Computed values

MnP-type palladium monogermanide, (010) facet, 3.5 Å film by PBE (remark: doubtful: it includes the strain energy of another functional's geometry) => surface formation energy 0.85 J/m2
SrPtIn2 (space group #63), (001) facet, 16.0 Å film by PBEsol (remark: doubtful: it includes the strain energy of another functional's geometry) => surface formation energy 1.10 J/m2
PdNiSi (space group #189), (10-10) facet, 5.3 Å film by PBEsol => surface formation energy 2.06 J/m2
In2CN (space group R-3m), (11-20) surface, 8.4 Å film by PBE => surface formation energy 1.15 J/m2
wurtzite MgSe (space group P63mc), (11-20) surface, 6.3 Å film by PBEsol+D3 (remark: doubtful: it includes the strain energy of another functional's geometry) => surface formation energy 0.64 J/m2
ordered Sn0.5Si0.5O2 (space group #65), (010) facet, 16.1 Å film by TPSS (remark: doubtful: it includes the strain energy of another functional's geometry) => surface formation energy 1.22 J/m2
Hf2ZrC3 (space group Immm), (001) surface, 19.8 Å film by PBE => surface formation energy 3.56 J/m2
Au (space group Im-3m), (111) surface, 8.4 Å film by PBE+D3 (remark: doubtful: it includes the strain energy of another functional's geometry) => surface formation energy 1.64 J/m2 [measured: Au (Fm-3m): mean surface energy = 1.35 J/m² (solid-vapor interface)]
Ta2NbN3 (space group #189), (10-10) facet, 9.0 Å film by PET-MAD-S 1.6 (machine-learned potential) => surface formation energy 3.25 J/m2
NaCl-type calcium monoselenide, (110) facet, 8.4 Å film by LDA (remark: doubtful: it includes the strain energy of another functional's geometry) => surface formation energy 0.95 J/m2
LiAgCl2 (space group #160), (11-20) facet, 4.0 Å film by PBEsol => surface formation energy 0.13 J/m2
CdSnPSb (space group #160), (11-20) facet, 6.6 Å film by PET-OMat-S+D3(BJ) (machine-learned potential) => surface formation energy 0.63 J/m2
Ga3AsSb2 (space group #44), (010) facet, 12.7 Å film by r2SCAN => surface formation energy 0.56 J/m2
MgCdTe2 (space group R3m), (11-20) surface, 9.3 Å film by r²SCAN+rVV10 (remark: doubtful: it includes the strain energy of another functional's geometry) => surface formation energy 0.40 J/m2
CoNiSi4 (space group R-3m), (11-20) surface, 3.8 Å film by PBEsol => surface formation energy 1.74 J/m2
Ga2PAs (space group Pmn21), (100) surface, 7.9 Å film by PBEsol => surface formation energy 0.76 J/m2
WGeSi (space group #107), (110) facet, 11.6 Å film by revPBE (remark: doubtful: it includes the strain energy of another functional's geometry) => surface formation energy 1.84 J/m2
Cd2ZnS2Se (space group #44), (100) facet, 8.1 Å film by WC (remark: doubtful: it includes the strain energy of another functional's geometry) => surface formation energy 0.45 J/m2
In2GaAlP4 (space group #8), (010) facet, 4.0 Å film by PBEsol => surface formation energy 0.65 J/m2
Nb2GaC (niobium gallium carbide) (space group #194), (10-10) facet, 8.0 Å film by LDA => surface formation energy 3.14 J/m2
monoclinic InGaO3 (space group C2/m), (100) surface, 19.4 Å film by MACE-MPA-0 (machine-learned potential) => surface formation energy 0.40 J/m2
TiTaC2 (space group #123), (110) facet, 8.8 Å film by r2SCAN => surface formation energy 1.64 J/m2
YAgSb2 (space group #129), (100) facet, 8.6 Å film by CHGNet 0.3.0 (machine-learned potential) => surface formation energy 0.44 J/m2
rock-salt ZrN (space group Fm-3m), (110) surface, 9.6 Å film by PBEsol => surface formation energy 2.85 J/m2